Computed values

r2SCAN on HSE06 geometries run on monoclinic HfO2, complex formed by Li in an interstitial position and Ti at the Hf position, charge -1, spin 1, about C1 symmetry, nucleus: O with 1 Li at 2.14 Å, 3 Hf at 2.16 to 2.22 Å and 1 Ti at 2.29 Å, 2.29 Å from the atom with the most spin finished: quadrupole coupling eQVzz/h of ¹⁷O = 0.74 MHz, net spin on the atom (in its Voronoi cell) = 0.029 electrons